| compound | symmetry | case | functional | remark | result |
|---|---|---|---|---|---|
| Fe2CoNi(11-20) surface | R3m | 7.4 Å film | HSE06 | - | total magnetic moment per atom 2.25 μB/atom |
| Ti2In5 | P4/mbm | manganese-for-titanium substitution, 1 in 8 | PET-OMat-S (machine-learned potential) | - | energy of substitution 1.03 eV |
| PtSnTe | Pca21 | - | AM05 | - | DOS within ~0.4 eV of E_F 0.159 states/eV per atom |
| Ti5Nb5Mo2 | C2/m | neutral Ti vacancy (next to 6 Mo, 6 Nb and 2 Ti), 36-atom cell, from the pure elements | HSE06 | doubtful: it includes the strain energy of another functional's geometry | formation energy 3.34 eV |
| Cd2HgSSe2 | P3m1 | - | PET-OMat-S (machine-learned potential) | - | B_0 45 GPa |
| Cu2InAlTe4(100) surface | I-4 | 12.2 Å film | HSE06 | - | electron affinity 3.44 eV |
| BaSn2O3 | C2/c | (110) surface, 5.0 Å film | r2SCAN | - | ionization potential (IP) 4.86 eV |
| In2AuCoSb2 | - | thin film exposing the (11-20) face, about 9 Å thick (on the ordered crystal's own axes), with Ga for the outermost In | HSE06 | - | DOS within ~0.2 eV of E_F 0.351 states/eV per atom |